DFT results

Q: What does hybrid DFT (HSE06) give for vanadium at the In position in InAl3As4 (P-43m, No. 215) (ordered alloy)?
A: The V–As nearest-neighbour bond length for charge 0 is 2.49 angstrom, the V off-site displacement, q = 0 is 0.01 angstrom, the V–As nearest-neighbour bond length for charge -1 is 2.53 angstrom and the V off-site displacement, q = -1 is 0.12 angstrom.